At the RPBE//r²SCAN+rVV10 level, the etch step (*Ge)(*Si)GeCl2 + Cl(g) → (*Si)GeCl3 + *Ge• (Cl• breaking the Ge-Ge back bond; once the site has reacted with 1 Cl2) on Si0.5Ge0.5(100)-(2×1), with one Cl on each dimer atom (at a site where one Ge atom starts bonded to Cl at 2.18, Cl at 2.27, Si at 2.44, Ge at 2.53 Å, 1.22 nm² cell) (remark: r2SCAN+rVV10 missed its lab check on barriers; includes the strain of a crowded layer; one random arrangement of the alloy; semilocal DFT tends to lower or remove radicals' barriers; the saddle may be that of another motion; without the halogen atom's spin-orbit coupling) shows an energy of the TS referenced to the separated reactants of 0.12 eV.

At the rev-vdW-DF2 on r²SCAN+rVV10 geometries level, the reaction B-C + HBr → B-Br + H-C of one molecule with one B-C bond in amorphous SiBCN with 8% H (modelled as Si28B24N54C8H10) (lowest found in a search over such bonds) (remark: barely checked against measurements; the glass is a bond-switching model; this glass's gap and easiest reactions may be those of defects; probably about 0.2 eV too low, to judge by coupled cluster on molecules; the molecule may have easier ways to react) shows a saddle-point energy (isolated molecule + pristine glass taken as zero) of 1.38 eV.

According to r²SCAN on r²SCAN+rVV10 geometries, the reaction Zr-O + H2S → Zr-SH + H-O of one molecule with one Zr-O bond in a-ZrO2 (for one representative 2.18 Å Zr–O bond, attacked Zr coordinated by 7 O, leaving O by 3 Zr, at 102° and 103° to the breaking bond) (remark: barely checked against measurements; a learned potential made the glass; other bonds change too; probably about 0.2 eV too low, to judge by coupled cluster on molecules; the search is unsure in glasses with a metal; the attacked bond doesn't fully break; a higher saddle may lie on the way) has a saddle-point energy (isolated molecule + pristine glass taken as zero) of 4.48 eV and an E_a (from the molecule's lowest state next to the bond) of 0.51 eV.

According to PBE0-D3(BJ) on r²SCAN+rVV10 geometries, the reaction Ge-Se + H2O → Ge-OH + H-Se of one molecule with one Ge-Se bond in a-GeSe2 (3 typical bonds, averaged) (remark: barely checked against measurements; a learned potential made the glass; probably about 0.2 eV too low, to judge by coupled cluster on molecules; at some sites a higher saddle may lie on the way) has a saddle-point energy (isolated molecule + pristine glass taken as zero) of 1.05 eV and an E_a (from the molecule's lowest state next to the bond) of 1.43 eV.

According to rev-vdW-DF2 on r²SCAN+rVV10 geometries, the reaction Si-Si + NH3 → Si-NH2 + H-Si of one molecule with one Si-Si bond in amorphous SiO_x (x = 1.75) in a supercell of composition Si40O70 (3 typical bonds, averaged) (remark: barely checked against measurements; the glass is a bond-switching model; probably about 0.2 eV too low, to judge by coupled cluster on molecules; many such bonds gave no path; at some sites the search may have missed a lower form) has a saddle-point energy (isolated molecule + pristine glass taken as zero) of 2.82 eV.

At the PBE0-D3(BJ) on r²SCAN+rVV10 geometries level, the reaction Ge-Ge + CH3OH → Ge-OCH3 + H-Ge of one molecule with one Ge-Ge bond in a-GeSe (single bond picked as typical, 2.6 Å, attacked Ge with Se/Ge neighbour counts 3/1, leaving Ge with Se/Ge counts 2/1, angles 94° and 103° to the bond) (remark: barely checked against measurements; a learned potential made the glass; probably about 0.2 eV too low, to judge by coupled cluster on molecules; the attacked bond doesn't fully break) shows a saddle-point energy (isolated molecule + pristine glass taken as zero) of 2.36 eV and an E_a (from the molecule's lowest state next to the bond) of 2.25 eV.

According to r²SCAN on r²SCAN+rVV10 geometries, the reaction Si-O + H2S → Si-SH + H-O of one molecule with one Si-O bond in amorphous SiO2 with one OH group to six Si (modelled as Si36O75H6) (at one 1.61 Å bond picked as typical, with the attacked Si bonded to 4 O, and the leaving O to 2 Si at an angle of 150° to the bond) (remark: barely checked against measurements; the glass is a bond-switching model; probably about 0.2 eV too low, to judge by coupled cluster on molecules) has a saddle-point energy (isolated molecule + pristine glass taken as zero) of 2.51 eV and an E_a (from the molecule's lowest state next to the bond) of 2.68 eV.

According to rev-vdW-DF2 on r²SCAN+rVV10 geometries, the reaction As-As + H2 → As-H + H-As of one molecule with one As-As bond in a-As2Se3 (lowest-lying among such bonds considered) (remark: barely checked against measurements; a learned potential made the glass; probably about 0.2 eV too low, to judge by coupled cluster on molecules) has a saddle-point energy (isolated molecule + pristine glass taken as zero) of 1.63 eV.

At the r²SCAN+rVV10 level, the reaction Si-O + CH3OH → Si-OCH3 + H-O of one molecule with one Si-O bond in organosilicate glass (SiCOH) with one methyl group to three Si (modelled as Si30C10O55H30) (at one 1.6 Å bond picked as typical, with the attacked Si bonded to 4 O, and the leaving O to 2 Si at an angle of 147° to the bond) (remark: barely checked against measurements; the glass is a bond-switching model; probably about 0.2 eV too low, to judge by coupled cluster on molecules; leaves out any barrier to the bond's final parting) shows a saddle-point energy (isolated molecule + pristine glass taken as zero) of 1.67 eV and an E_a (from the molecule's lowest state next to the bond) of 2.08 eV.

At the HSE06-D3(BJ)//r²SCAN+rVV10 with a ωB97M-V cluster correction level, the etch step (*N)2(*NH)Ge(NH2) + HCl(g) → (*N)2(*NH)GeCl + NH3(g) (HCl replacing NH2; Ge in place of the reacting Si atom) on β-Si3N4(0001) (NH2: 6.0 nm⁻², NH: 6.0 nm⁻²) (supercell cross-section 1.50 nm²) (remark: r2SCAN+rVV10 missed its lab check on barriers; a higher saddle may lie on the way; the saddle covers only a later part of the step) shows a ΔE‡ measured from the separated reactants of 0.34 eV.

According to r²SCAN on r²SCAN+rVV10 geometries, the reaction Si-O + HCl → Si-Cl + H-O of one molecule with one Si-O bond in SiO2 glass of ordinary density modelled by the bond-switching method (at one Si–O–Si linkage of 130°, 1.63 Å breaking bond selected for a low-energy final state, target Si bonded to 4 O, leaving O to 2 Si) (remark: barely checked against measurements; the glass is a bond-switching model; probably about 0.2 eV too low, to judge by coupled cluster on molecules) has a saddle-point energy (isolated molecule + pristine glass taken as zero) of 1.04 eV and an E_a (from the molecule's lowest state next to the bond) of 1.10 eV.

According to PBE0-D3(BJ) on r²SCAN+rVV10 geometries, the reaction W-O + H2S → W-SH + H-O of one molecule with one W-O bond in a-WO3 (at one 1.7 Å bond picked for a low transition state, with the attacked W bonded to 4 O, and the leaving O to 1 W) (remark: barely checked against measurements; a learned potential made the glass; other bonds change too; its cells are open ones, with large voids; probably about 0.2 eV too low, to judge by coupled cluster on molecules; the search is unsure in glasses with a metal; the attacked bond doesn't fully break) has a saddle-point energy (isolated molecule + pristine glass taken as zero) of -0.17 eV.

At the HSE06-D3(BJ)//r²SCAN+rVV10 level, the etch step (*Si)2(*SiBr)SiBr + Cl(g) → (*Si)2SiBrCl + *SiBr• (Cl• breaking the Si-Si dimer bond) on mono-Br-terminated Si(100)-(2×1) (one Br bonded to each dimer atom) (1.18 nm^2 surface supercell) (remark: this method missed its lab check on barriers; a barrierless path may exist; semilocal DFT tends to lower or remove radicals' barriers; without the halogen atom's spin-orbit coupling) shows an energy of the TS referenced to the separated reactants of 0.03 eV.

At the rev-vdW-DF2 on r²SCAN+rVV10 geometries level, the reaction Ti-O + CH3OH → Ti-OCH3 + H-O of one molecule with one Ti-O bond in amorphous TiO2 (lowest found in a search over such bonds) (remark: barely checked against measurements; a learned potential made the glass; probably about 0.2 eV too low, to judge by coupled cluster on molecules; the search is unsure in glasses with a metal; the molecule may have easier ways to react; the attacked bond doesn't fully break) shows a saddle-point energy (isolated molecule + pristine glass taken as zero) of 0.31 eV.

At the PBE0-D3(BJ) on r²SCAN+rVV10 geometries level, the reaction Sn-O + NH3 → Sn-NH2 + H-O of one molecule with one Sn-O bond in a-SnO2 (lowest-lying among such bonds considered) (remark: barely checked against measurements; a learned potential made the glass; probably about 0.2 eV too low, to judge by coupled cluster on molecules; the search is unsure in glasses with a metal; the attacked bond doesn't fully break) shows a saddle-point energy (isolated molecule + pristine glass taken as zero) of -0.25 eV.

According to rev-vdW-DF2 on r²SCAN+rVV10 geometries, the reaction Si-O + CH3OH → Si-OCH3 + H-O of one molecule with one Si-O bond in phosphosilicate glass (P/Si molar ratio 0.125, simulated as Si32P4O74) (lowest-lying among such bonds considered) (remark: barely checked against measurements; the glass is a bond-switching model; probably about 0.2 eV too low, to judge by coupled cluster on molecules) has a saddle-point energy (isolated molecule + pristine glass taken as zero) of 0.26 eV.

At the RPBE//r²SCAN+rVV10 level, the reaction AlCH3(g) + NH2* → NH(AlH(CH3))* (insertion in a surface bond) at a surface Al atom on otherwise H-covered AlN(0001) (H on three top atoms in four, a neighbouring Al bears H, 1.00 nm² cell) (remark: not checked against measurements; a lower path may exist; the path was followed in a higher electronic state; the surface rearranged as it relaxed) shows an apparent barrier referenced to separated reactants of -0.84 eV and a reverse barrier of 1.90 eV.

At the r²SCAN+rVV10 level, the reaction Si-C + H2S → Si-SH + H-C of one molecule with one Si-C bond in amorphous SiOCN with 11% H (modelled as Si40O40N18C10H14) (at one 1.88 Å bond picked as typical, with the attacked Si bonded to 2 O, 1 N and 1 C, and the leaving C to 2 H and 2 Si at angles of 106°, 106° and 129° to the bond) (remark: barely checked against measurements; the glass is a bond-switching model; probably about 0.2 eV too low, to judge by coupled cluster on molecules) shows a saddle-point energy (isolated molecule + pristine glass taken as zero) of 2.41 eV and an E_a (from the molecule's lowest state next to the bond) of 1.98 eV.

At the r²SCAN+rVV10 level, the reaction Sn-O + NH3 → Sn-NH2 + H-O of one molecule with one Sn-O bond in amorphous ZnSnO3 (at one 2.04 Å bond picked as typical, with the attacked Sn bonded to 6 O, and the leaving O to 2 Sn and 1 Zn at angles of 127° and 128° to the bond) (remark: barely checked against measurements; a learned potential made the glass; other bonds change too; probably about 0.2 eV too low, to judge by coupled cluster on molecules; the search is unsure in glasses with a metal; includes a lasting rearrangement of the glass; a higher saddle may lie on the way) shows a saddle-point energy (isolated molecule + pristine glass taken as zero) of 2.34 eV.

According to r²SCAN on r²SCAN+rVV10 geometries, the reaction Si-O + H2 → Si-H + H-O of one molecule with one Si-O bond in amorphous Zn2SiO4 (at one 1.6 Å bond picked as typical, with the attacked Si bonded to 4 O, and the leaving O to 1 Si and 2 Zn at angles of 96° and 149° to the bond) (remark: barely checked against measurements; a learned potential made the glass; other bonds change too; probably about 0.2 eV too low, to judge by coupled cluster on molecules; the search is unsure in glasses with a metal; reducing the cations instead may be far more favourable; the attacked bond doesn't fully break) has a saddle-point energy (isolated molecule + pristine glass taken as zero) of 1.89 eV and an E_a (from the molecule's lowest state next to the bond) of 1.68 eV.

According to r²SCAN on r²SCAN+rVV10 geometries, the reaction Si-O + CH3OH → Si-OCH3 + H-O of one molecule with one Si-O bond in a-SiOC (9 at.% C, H-free, Si42C10O64 supercell) (at a typical Si–O–Si linkage of 131°, breaking bond 1.67 Å, target Si bonded to 3 O and 1 C, leaving O to 2 Si) (remark: barely checked against measurements; the glass is a bond-switching model; probably about 0.2 eV too low, to judge by coupled cluster on molecules) has a saddle-point energy (isolated molecule + pristine glass taken as zero) of 2.24 eV.

According to r²SCAN+rVV10, the reaction Al-O + H2 → Al-H + H-O of one molecule with one Al-O bond in amorphous LaAlO3 (at one 1.78 Å bond picked for a low transition state, with the attacked Al bonded to 4 O, and the leaving O to 3 Al and 1 La at angles of 91°, 92° and 175° to the bond) (remark: barely checked against measurements; a learned potential made the glass; probably about 0.2 eV too low, to judge by coupled cluster on molecules; the search is unsure in glasses with a metal; the attacked bond doesn't fully break) has a saddle-point energy (isolated molecule + pristine glass taken as zero) of 0.89 eV and an E_a (from the molecule's lowest state next to the bond) of 0.91 eV.

At the r²SCAN on r²SCAN+rVV10 geometries level, the reaction Ge-O + CH3OH → Ge-OCH3 + H-O of one molecule with one Ge-O bond in a-GeO2 (for one representative 1.76 Å Ge–O bond, attacked Ge coordinated by 4 O, leaving O by 2 Ge, Ge–O–Ge angle 116°) (remark: barely checked against measurements; a learned potential made the glass; probably about 0.2 eV too low, to judge by coupled cluster on molecules; the highest of 2 saddles; a higher saddle may lie on the way) shows a saddle-point energy (isolated molecule + pristine glass taken as zero) of 1.20 eV and an E_a (from the molecule's lowest state next to the bond) of 0.89 eV.

According to PBE0-D3(BJ) on r²SCAN+rVV10 geometries, the reaction Si-O + NH3 → Si-NH2 + H-O of one molecule with one Si-O bond in a-TiSi2O6 (for one representative 1.63 Å Si–O bond, attacked Si coordinated by 4 O, leaving O by 2 Si, Si–O–Si angle 126°) (remark: barely checked against measurements; a learned potential made the glass; other bonds change too; probably about 0.2 eV too low, to judge by coupled cluster on molecules; the search is unsure in glasses with a metal; counted from a lower form of the glass) has a saddle-point energy (isolated molecule + pristine glass taken as zero) of 1.73 eV.

At the r²SCAN on r²SCAN+rVV10 geometries level, the reaction Ge-S + HCl → Ge-Cl + H-S of one molecule with one Ge-S bond in a-GeS2 (lowest-lying among such bonds considered) (remark: barely checked against measurements; a learned potential made the glass; probably about 0.2 eV too low, to judge by coupled cluster on molecules; the molecule may have easier ways to react; the attacked bond doesn't fully break) shows a saddle-point energy (isolated molecule + pristine glass taken as zero) of 0.16 eV.

According to rev-vdW-DF2 on r²SCAN+rVV10 geometries, the reaction Si-N + HCl → Si-Cl + H-N of one molecule with one Si-N bond in a-Si2N2O (cleavage of one 1.72 Å bond selected for a low-lying TS, attacked Si coordinated to 1 O and 3 N, departing N to 3 Si at 87° and 122° relative to the cleaved bond) (remark: barely checked against measurements; a learned potential made the glass; probably about 0.2 eV too low, to judge by coupled cluster on molecules; the highest of 2 saddles; the attacked bond doesn't fully break) has a saddle-point energy (isolated molecule + pristine glass taken as zero) of 0.43 eV and an E_a (from the molecule's lowest state next to the bond) of 0.10 eV.

According to r²SCAN+rVV10, the reaction Si-H + HCl → Si-Cl + H2 of one molecule with one Si-H bond in SiN:H (Si-rich, amorphous, H content 13 at.%, model Si52N56H16) (at one 1.5 Å bond picked for a low transition state and for a low product, with the attacked Si bonded to 1 H, 2 N and 1 Si, and the leaving H to 1 Si) (remark: barely checked against measurements; the glass is a bond-switching model; probably about 0.2 eV too low, to judge by coupled cluster on molecules) has a saddle-point energy (isolated molecule + pristine glass taken as zero) of 0.17 eV and an E_a (from the molecule's lowest state next to the bond) of 0.55 eV.

According to r²SCAN+rVV10, the reaction La-O + NH3 → La-NH2 + H-O of one molecule with one La-O bond in a-La2Hf2O7 (one typical site with d(La–O) = 2.57 Å, CN(attacked La) = 6 O, CN(leaving O) = 4 La, ∠La–O–La = 97°, 98° and 146° to this bond) (remark: barely checked against measurements; a learned potential made the glass; other bonds change too; probably about 0.2 eV too low, to judge by coupled cluster on molecules; the search is unsure in glasses with a metal; the attacked bond doesn't fully break; a higher saddle may lie on the way) has a saddle-point energy (isolated molecule + pristine glass taken as zero) of 1.68 eV.

At the r²SCAN on r²SCAN+rVV10 geometries level, the reaction Al-O + H2 → Al-H + H-O of one molecule with one Al-O bond in a-HfAl2O5 (for cleavage of one typical Al–O bond of length 1.79 Å, Al center bound to 4 O, departing O bound to 1 Al and 2 Hf, angles at O of 120° and 128° to the bond) (remark: barely checked against measurements; a learned potential made the glass; other bonds change too; probably about 0.2 eV too low, to judge by coupled cluster on molecules; the search is unsure in glasses with a metal; the attacked bond doesn't fully break) shows a saddle-point energy (isolated molecule + pristine glass taken as zero) of 2.65 eV and an E_a (from the molecule's lowest state next to the bond) of 2.29 eV.

According to rev-vdW-DF2 on r²SCAN+rVV10 geometries, the reaction Si-Si + CH3OH → Si-OCH3 + H-Si of one molecule with one Si-Si bond in a-Si:H with 10 at.% H (H12Si108 model) (at one 2.43 Å bond picked for a low product, with the attacked Si bonded to 4 Si, and the leaving Si to 4 Si at angles of 62°, 91° and 119° to the bond) (remark: barely checked against measurements; a learned potential made the glass; other bonds change too; some cells of the glass have a lower form; probably about 0.2 eV too low, to judge by coupled cluster on molecules; a higher saddle may lie on the way) has a saddle-point energy (isolated molecule + pristine glass taken as zero) of 1.64 eV.

At the PBE0-D3(BJ) on r²SCAN+rVV10 geometries level, the reaction Nb-O + H2S → Nb-SH + H-O of one molecule with one Nb-O bond in a-Nb2O5 (2 typical bonds, averaged) (remark: barely checked against measurements; a learned potential made the glass; probably about 0.2 eV too low, to judge by coupled cluster on molecules; the search is unsure in glasses with a metal; many such bonds gave no path; the molecule may have easier ways to react; at some sites the attacked bond doesn't fully break) shows a saddle-point energy (isolated molecule + pristine glass taken as zero) of 0.85 eV.

At the r²SCAN+rVV10 level, the reaction ZrCp(NMe2)3 → Zr(C5H5)(NMe2)2* + NMe2* (dissociative adsorption) on bare monoclinic HfO2(-111) (1.31 nm² cell) (remark: this method missed its lab check on barriers) shows an apparent barrier referenced to separated reactants of -2.07 eV and a reverse barrier of 1.37 eV.